Computed values

r2SCAN+rVV10 predicts that RbLaSeS (R3m) has a hole effective mass in the ab plane of 0.97 m₀ and an effective mass of holes in the c direction of 4.4 m₀.
r²SCAN predicts that Cs3AsO4 (Pnma, no. 62) has a m*h,b of 3.7 m₀, an effective mass of holes in the c direction of 15 m₀ and a hole eff. mass (a direction) of 16 m₀.
r2SCAN+rVV10 gives Y(SH)2I (P21/m, no. 11) a hole effective mass at 2° from the normal to the bc plane of 1.4 m₀, a hole effective mass at 2° from the c axis of 1.8 m₀ and a m*h,b of 2.6 m₀.
r²SCAN gives Rb3OsO5 (Cmcm) a hole eff. mass (a direction) of 18 m₀ and an effective mass of holes in the c direction of 20 m₀.
r²SCAN predicts that LaPaSi2O8 (I-4m2) has a hole effective mass in the ab plane of 1.5 m₀ and an effective mass of holes in the c direction of 4.7 m₀.
r2SCAN+rVV10 predicts that Ca3AsBr2Cl (P4/mmm, no. 123) has a hole effective mass in the ab plane of 0.60 m₀ and an effective mass of holes in the c direction of 0.49 m₀.
r2SCAN+rVV10 predicts that Rb2YbBr4 (I4/mmm, no. 139) has a hole effective mass in the ab plane of 43 m₀.
r²SCAN gives LuAc2SbO7 (Imma, no. 74) a hole eff. mass (a direction) of 0.61 m₀, a m*h,b of 4.5 m₀ and an effective mass of holes in the c direction of 7.0 m₀.
r2SCAN+rVV10 gives Rb2CdGeBr6 (R-3) a hole effective mass in the ab plane of 0.68 m₀ and an effective mass of holes in the c direction of 0.67 m₀.
r2SCAN+U gives Na4FeAl3O8 (P1, no. 1) a hole mass along an axis tilted 12° from [1−10] of 12 m₀ and a hole mass along an axis tilted 12° from [110] of 14 m₀.
r²SCAN predicts that Tb3YN4 (Cmmm, no. 65) has an effective mass of holes in the c direction of 0.48 m₀, a hole eff. mass (a direction) of 0.48 m₀ and a m*h,b of 0.49 m₀.
r²SCAN predicts that Ag3SiF7 (Cm, no. 8) has a hole effective mass at 2° from the c axis of 3.3 m₀, a m*h,b of 11 m₀ and a hole effective mass at 2° from the normal to the bc plane of 25 m₀.